V8Pt intermetallic (I4/mmm) was studied in TM, where its electronic DOS in a window of about ±0.2 eV centered on the Fermi energy equals 1.051 states/eV per atom.